Computed values

an isolated pair of neutral Os and Ir atoms, lowest electronic state found, classical scattering by the repulsive part of the potential, by centre-of-mass energy; scalar-relativistic PBE0 (remark: not checked against measurements); momentum-transfer cross section at 100 eV 5.18 Å²; momentum-transfer cross section at 300 eV 3.61 Å²; momentum-transfer cross section at 1000 eV 2.21 Å²; momentum-transfer cross section at 3000 eV 1.31 Å²